ScInTe2 [P-3m1] (3 + 3 superlattice) was studied in LDA, where its density of states within about 0.4 eV of the Fermi level equals 0.427 states/eV per atom.
Mg2AuAgY4 [P4/mmm] (1/1 superlattice) was studied in GGA-PBEsol, where its calculated band gap equals 0.00 eV.
Within r²SCAN, PbSnCa2AsP [P4mm] (1/1 superlattice) is found to have a volume of 27.3 Å³ per atom.
Within WC, RhSn2 [Cmce] is found to have a density of states within about 0.4 eV of the Fermi level of 0.377 states/eV per atom.